First-principles data

## amorphous indium zinc oxide with an atomic In:Zn ratio of 2:1, O atom (neighbours In at 2.11 Å (which has 5 O), In at 2.13 Å (5 O), In at 2.32 Å (5 O), In at 2.33 Å (6 O)), pristine, quenched model 3, 1 eV broadening, energies calibrated against the measured ZnO peak
r2SCAN with a full core hole results
remark: not checked against measurements; a learned potential made the glass
O K-edge XAS cross section at the maximum of the sole peak: 1.30 Mb

## a-InGaZnO4 obtained at a quenching rate of 270 K ps⁻¹, O atom (neighbours Ga at 1.88 Å (which has 4 O), In at 2.08 Å (5 O), Zn at 2.28 Å (5 O), In at 2.36 Å (6 O)), pristine, quenched model 7, 1 eV broadening, energies calibrated against the measured ZnO peak
r2SCAN with a full core hole results
remark: not checked against measurements; a learned potential made the glass
X-ray absorption cross-section σ at O K-edge peak 1 of 3: 1.05 Mb
O K-edge absorption cross section at the 2nd of 3 peaks: 0.77 Mb
maximum cross-section of the 3rd of 3 peaks in the O K-edge absorption spectrum: 0.57 Mb

## amorphous In-Ga-Zn-O (In:Ga:Zn = 1:1:2), O atom (neighbours Ga at 1.86 Å (which has 4 O), Zn at 2.07 Å (4 O), Zn at 2.19 Å (4 O), In at 2.20 Å (5 O); 2.89 Å from the defect) at an O vacancy (charge 0; the missing O was bonded to 1 In, 1 Ga and 2 Zn; nearest metals Zn at 1.8 Å, In at 1.9 Å, Zn at 1.9 Å, Ga at 2.5 Å and Zn at 3.4 Å), broadening = 1 eV, energy calibrated to expt. ZnO peak
r2SCAN with half a core hole results
remark: not checked against measurements; a learned potential made the glass
X-ray absorption cross-section σ at O K-edge peak 1 of 2: 1.33 Mb
O K-edge absorption cross section at the 2nd of 2 peaks: 1.20 Mb

## amorphous gallium zinc oxide with an atomic Ga:Zn ratio of 1:2, O atom (of a hydroxyl; neighbours Ga at 1.91 Å (which has 4 O), Zn at 2.02 Å (4 O); H at 0.984 Å; 0.98 Å from the defect) at interstitial H (charge +1; as a hydroxyl; nearest metals Ga at 2.5 Å, Zn at 2.5 Å, Zn at 2.8 Å, Ga at 3.0 Å and Zn at 3.3 Å), broadening = 1 eV, energy calibrated to expt. ZnO peak
r2SCAN with half a core hole results
remark: not checked against measurements; a learned potential made the glass; includes a lasting rearrangement of the glass
X-ray absorption cross-section σ at O K-edge peak 1 of 2: 0.94 Mb
O K-edge absorption cross section at the 2nd of 2 peaks: 1.53 Mb

## amorphous In-Zn oxide (In:Zn = 5:1), O atom (neighbours Zn at 1.95 Å (which has 4 O), In at 2.16 Å (5 O), In at 2.17 Å (6 O), In at 2.47 Å (5 O)), defect-free, quenched sample 5, 1 eV broadening, energy scale calibrated to ZnO's measured peak
LAK with a full core hole on r2SCAN geometries results
remark: not checked against measurements; a learned potential made the glass
X-ray absorption cross-section σ at O K-edge peak 1 of 3: 1.38 Mb
O K-edge absorption cross section at the 2nd of 3 peaks: 0.66 Mb
maximum cross-section of the 3rd of 3 peaks in the O K-edge absorption spectrum: 0.46 Mb

## amorphous gallium zinc oxide with an atomic Ga:Zn ratio of 2:1, O atom (neighbours Ga at 1.81 Å (which has 4 O), Zn at 1.91 Å (4 O), Zn at 1.94 Å (4 O)), pristine, quenched model 1, 1 eV broadening, energies calibrated against the measured ZnO peak
r2SCAN with half a core hole results
remark: not checked against measurements; a learned potential made the glass
X-ray absorption cross-section σ at O K-edge peak 1 of 2: 1.16 Mb
O K-edge absorption cross section at the 2nd of 2 peaks: 0.47 Mb

## amorphous In-Ga-Zn-O (In:Ga:Zn = 2:3:1), O atom (of a hydroxyl; neighbours Ga at 1.91 Å (which has 5 O), In at 2.16 Å (6 O); H at 0.979 Å; 0.98 Å from the defect) at interstitial H (charge +1; as a hydroxyl; nearest metals Ga at 2.4 Å, Ga at 2.7 Å, In at 2.7 Å, Zn at 2.8 Å and Ga at 2.9 Å), broadening = 1 eV, energy calibrated to expt. ZnO peak
r2SCAN with half a core hole results
remark: not checked against measurements; a learned potential made the glass
X-ray absorption cross-section σ at O K-edge peak 1 of 3: 0.79 Mb
O K-edge absorption cross section at the 2nd of 3 peaks: 1.18 Mb
maximum cross-section of the 3rd of 3 peaks in the O K-edge absorption spectrum: 0.64 Mb

## amorphous In-Ga-Zn-O (In:Ga:Zn = 10:1:1), O atom (neighbours In at 2.11 Å (which has 5 O), In at 2.20 Å (5 O), In at 2.21 Å (5 O), In at 2.30 Å (4 O); 2.7 Å from the defect) at an O vacancy (charge 0; the missing O was bonded to 4 In; nearest metals In at 1.5 Å, In at 1.9 Å, In at 2.4 Å, In at 2.6 Å and In at 3.7 Å), broadening = 1 eV, energy calibrated to expt. ZnO peak
LAK with a full core hole on r2SCAN geometries results
remark: not checked against measurements; a learned potential made the glass; includes a lasting rearrangement of the glass
X-ray absorption cross-section σ at O K-edge peak 1 of 2: 1.06 Mb
O K-edge absorption cross section at the 2nd of 2 peaks: 0.68 Mb

## amorphous indium gallium oxide with an atomic In:Ga ratio of 1:5, O atom (neighbours Ga at 1.82 Å (which has 4 O), Ga at 1.85 Å (4 O), Ga at 1.91 Å (4 O); 2.44 Å from the defect) at an O vacancy (charge +2; the missing O was bonded to 3 Ga; nearest metals Ga at 2.1 Å, Ga at 2.4 Å, Ga at 3.0 Å, Ga at 3.1 Å and Ga at 3.6 Å), broadening = 1 eV, energy calibrated to expt. ZnO peak
r2SCAN with a full core hole results
remark: not checked against measurements; a learned potential made the glass; includes a lasting rearrangement of the glass
X-ray absorption cross-section σ at O K-edge peak 1 of 2: 1.10 Mb
O K-edge absorption cross section at the 2nd of 2 peaks: 1.09 Mb

## amorphous In-Ga-Zn-O (In:Ga:Zn = 2:1:1), O atom (of a hydroxyl; neighbours Ga at 1.94 Å (which has 4 O), Zn at 2.19 Å (5 O), Zn at 2.31 Å (4 O); H at 0.973 Å; 0.97 Å from the defect) at interstitial H (charge +1; as a hydroxyl; nearest metals Zn at 2.4 Å, Ga at 2.5 Å, In at 2.7 Å, Zn at 2.8 Å and Ga at 3.1 Å), broadening = 1 eV, energy calibrated to expt. ZnO peak
LAK with a full core hole on r2SCAN geometries results
remark: not checked against measurements; a learned potential made the glass
O K-edge XAS cross section at the maximum of the sole peak: 1.95 Mb

## amorphous In-Ga-Zn-O (In:Ga:Zn = 1:1:4), O atom (neighbours Zn at 1.92 Å (which has 4 O), Zn at 2.04 Å (4 O), Ga at 2.08 Å (4 O), In at 2.12 Å (5 O); 2.49 Å from the defect) at an O vacancy (charge 0; the missing O was bonded to 2 Ga and 2 Zn; nearest metals Ga at 1.5 Å, Ga at 1.6 Å, Zn at 2.5 Å, Zn at 2.8 Å and Zn at 3.3 Å), broadening = 1 eV, energy calibrated to expt. ZnO peak
r2SCAN with a full core hole results
remark: not checked against measurements; a learned potential made the glass; includes a lasting rearrangement of the glass
X-ray absorption cross-section σ at O K-edge peak 1 of 3: 0.98 Mb
O K-edge absorption cross section at the 2nd of 3 peaks: 0.87 Mb
maximum cross-section of the 3rd of 3 peaks in the O K-edge absorption spectrum: 0.67 Mb

## amorphous gallium zinc oxide with an atomic Ga:Zn ratio of 5:1, O atom (neighbours Ga at 1.86 Å (which has 4 O), Ga at 1.91 Å (4 O), Ga at 2.06 Å (5 O); 1.6 Å from the defect) at an O vacancy (charge +2; the missing O was bonded to 2 Ga and 1 Zn; nearest metals Ga at 2.0 Å, Ga at 2.1 Å, Zn at 2.5 Å, Ga at 3.6 Å and Zn at 3.7 Å), broadening = 1 eV, energy calibrated to expt. ZnO peak
r2SCAN with half a core hole results
remark: not checked against measurements; a learned potential made the glass
X-ray absorption cross-section σ at O K-edge peak 1 of 4: 1.32 Mb
O K-edge absorption cross section at the 2nd of 4 peaks: 0.77 Mb
maximum cross-section of the 3rd of 4 peaks in the O K-edge absorption spectrum: 0.70 Mb
O K-edge NEXAFS peak height (absolute cross section, 4th of 4 peaks): 0.57 Mb